interstitial H near the interface of amorphous Al2O3 on ZnO(11-20), 1.9 Å deep in the amorphous Al2O3 measured from interface #1, number of bonds: 1 to O for charge +1 e, 1 to Al for charge -1 e
functional: r²SCAN
remark: one site in one model; one charge is only metastable; the same calculation in HSE06 missed its lab check
thermodynamic charge transition level ε(+1/0) referenced to the ZnO valence band maximum: 4.29 eV
thermodynamic charge transition level ε(+1/-1) referenced to the ZnO valence band maximum: 2.56 eV

AlCTi2 (P63/mmc, #194), Zn at the Ti position
functional: RPBE on r²SCAN geometries
remark: not checked against measurements
dissolution energy of Zn with elemental bulk Zn and Ti as reference states: 3.04 eV

a free-standing (-201) film of 6 cation layers cut from θ (C2/m) Al2O3, indexed on a 11.8 × 2.9 × 5.6 Å cell, 2×1 cell, with 2 HF taken up on each face per 41 Å² cell
functional: LDA on r²SCAN+rVV10 geometries
remark: not checked against measurements
γ_surf (mean of both faces, relative to the crystal and free HF at 0 K): -0.5 J/m^2
excess energy over the bulk corundum-type α phase (space group R-3c) and isolated HF at 0 K: 27.1 meV per cation
energy of the bulk phase the film was cut from, relative to α (corundum, R-3c): 127.8 meV per cation
reaction energy per HF taken up by the bare film (negative if exothermic): -2.466 eV

the transition state in the aqueous cleavage of the Zr-O bond of ZrF3-OSi(OH)3 (a cluster model of a silicate of Zr) by OH⁻, 3 further explicit waters, etchant at 1 mol/L, hydrolysis; at this point: Zr-O breaks
functional: B3LYP-D4/C-PCM
internuclear distance of the scissile Zr–O bond to the leaving group: 3.260 Å
imaginary frequency magnitude: 86 cm⁻¹

amorphous InZnO_x (In/Zn = 2/1), In atom (neighbours O at 2.12, 2.16, 2.16 and 2.20 Å; H at 1.82 Å; nearest metal In at 3.24 Å; 1.82 Å from the defect) at an O vacancy holding two H (charge 0; as two H on metals; the missing O was bonded to 4 In; nearest metals In at 1.7 Å, In at 2.4 Å, In at 2.4 Å, In at 2.8 Å and Zn at 3.7 Å)
functional: r²SCAN
remark: such values missed their lab check, which had only other elements; a learned potential made the glass; includes a lasting rearrangement of the glass
QCC C_Q for In-115: 197 MHz
electric field gradient asymmetry parameter: 0.68

adsorbed W(CO)6 on Si(111):Cl with every surface Si site bearing one Cl, coverage 0.87 × 10¹⁴ cm⁻², molecular state
functional: r²SCAN+rVV10
remark: not checked against measurements
adsorption energy E_ads (negative = exothermic): -0.33 eV

amorphous GaF3 model, reaction Ga(C2H5)* + F* + C2H6(g) → Ga(C2H5)2* + HF(g) at a top Ga atom (originally bonded to 5 F), cell area 1.39 nm²
functional: rev-vdW-DF2//r²SCAN+rVV10
remark: not checked against measurements; a state may be metastable; one site of one small amorphous model
energy change on ligand uptake: 1.66 eV

a 5-atom Mg cluster on α-cristobalite SiO2(101) with 2.4 OSiMe3 and 2.4 OH per nm², lowest form found, unreacted with the surface
functional: r²SCAN+rVV10
remark: this method missed its lab check; an atom lies within the surface; may include a change of the surface itself; includes the cost of raising sunken adatoms to the surface; rests on an intact structure that is metastable against reacting with the surface
island binding energy per atom with respect to well-separated adatoms (> 0 if bound): 0.40 eV